Computed values

MS-PBEl predicts that SnTa2TiO8 in P2/m (at 7.5 GPa) has a magnetic moment per atom of 0.1 μB per atom.
PBEsol predicts that MnFe3Pd3Ni in Pmm2 (at 8 GPa) has a magnetic moment per atom of 1.7 μB per atom.
LDA gives W3VS2Se4Te2 in P3m1 (remark: doubtful: the smearing may have much effect on the result) a magnetic moment per atom of 0.0 μB per atom.
rSCAN gives CrPt6Mn in No. 123 a magnetic moment per atom of 0.9 μB per atom.